Simulation summary

*MoCl2 → *MoCl + *Cl on Mo(110) predosed with carbon to 5.3 atoms nm⁻², cell cross-section 1.12 nm^2 / rev-vdW-DF2 (remark: this method missed its lab check on clean surfaces' barriers; the layer has a lower arrangement that the search missed; the layer rearranges into a higher form than its reference, and a lower one may exist) / energy of the transition state less that on the clean surface, both relative to the gas -0.36 eV
reaction Ru(PF3)* → Ru* + PF3* on Ru(0001) precovered with 5.9 CO per nm², cell cross-section 1.02 nm^2 / rev-vdW-DF2 (remark: this method missed its lab check on clean surfaces' barriers; the clean surface's value is doubtful) / energy of the transition state less that on the clean surface, both relative to the gas 0.22 eV